## Ru [P63/mmc], ordered alloy formed by replacing 1 out of every 16 Ru atoms with Al, neutral Ru15Al cell of symmetry P-6m2
RPBE results
lattice constant a_avg expressed for the parent unit cell: 2.736 Å
average lattice parameter c referred to the host unit cell: 4.322 Å

## a-In–Ga–Zn–O with cation ratio In:Ga:Zn = 1:3:6, O atom (bonded to 1 In, 1 Ga and 1 Zn; 2.87 Å from the defect) at an O vacancy (charge 0; the missing O was bonded to 1 Ga and 3 Zn; nearest metals Ga at 1.6 Å, Zn at 1.7 Å, Zn at 1.8 Å, Zn at 2.7 Å and Zn at 3.0 Å)
r2SCAN results
remark: such values missed their lab check; a learned potential made the glass
¹⁷O quadrupole coupling constant (C_Q): 4.19 MHz
asymmetry ηQ of the quadrupole coupling tensor: 0.60

## strontium and zirconium co-doped AlN, hexagonal BN-like polymorph with planarity enforced, 4.17% and 4.17% of cation sites respectively, stress-free, one quasi-random Al44Sr2Zr2N48 cell
PBEsol results
remark: not checked against measurements
ΔE relative to wurtzite: 196.3 meV per formula unit

## α-Al2O3 [R-3c], (C_{O} + C_{O}) complex, charge 0, spin 1, about C1 symmetry
PBEsol on HSE06 geometries results
remark: such values missed their lab check; not corrected for spin contamination; values under 150 MHz may be the supercell's
spin-spin contribution to the zero-field splitting D: 7254 MHz
absolute value of the rhombic ZFS parameter E (spin-spin part): 48 MHz

## an extra Mg atom in amorphous ZrSiO4, charge +2, Fermi level at mid-gap, mean over cells' lowest sites
r2SCAN results
remark: not checked against measurements; a learned potential made the glass
solution energy relative to bulk Mg: -3.71 eV
solution energy relative to a free Mg atom: -5.42 eV

## gas-phase dissociation SbMe2(NiPr2)⁻ → SbMe2 + NiPr2⁻
ωB97M-V//ωB97X-D3(BJ) results
remark: not checked against measurements; the ion is at best metastable
ΔE_diss(0 K): 0.83 eV

## gas-phase dissociative ionization e⁻ + AlCl3(PMe3) → AlCl3 + PMe3⁺ + 2 e⁻
CCSD(T)//ωB97X-D3(BJ) results
remark: not checked against measurements
Eth (thermochemical, 0 K): 9.39 eV

## Si0.5Ge0.5(100), with OH on each dimer's Si and H on its Ge, on alternate sides of the row, band of the symmetric Mo-O stretch of O bonded to Mo (one mode per cell) at the reacting site after the step O-H* + MoO2Cl2 → O-MoO2Cl* + HCl, 1.2 nm² cell
PBEsol results
remark: not checked against measurements; one random arrangement of the alloy; the product may have lower forms
infrared intensity per cell for polarization perpendicular to the surface: 8.6 km/mol